First-principles data

- Rb2K2AuBr2Cl in P2/m, +3.6% biaxial strain in the (001) plane: HSE06 hybrid DFT longest K–X distance (X = first-shell neighbor) 3.491 Å, out-of-plane strain normal to (001) -3.752 %
- CsI2KO6 in Pm, No. 6, +1.5% biaxial strain in the (001) plane: HSE06 hybrid DFT longest K–X distance (X = first-shell neighbor) 3.708 Å, out-of-plane strain normal to (001) -0.867 %
- FeKSe2 in C2/c, No. 15, +0.75% biaxial strain in the (001) plane: r2SCAN meta-GGA longest K–X distance (X = first-shell neighbor) 3.608 Å, out-of-plane strain normal to (001) -0.258 %
- KCO2H in Cmcm, No. 63, +2% biaxial strain in the (100) plane: HSE06 hybrid DFT longest K–X distance (X = first-shell neighbor) 3.609 Å, out-of-plane strain normal to (100) -1.087 %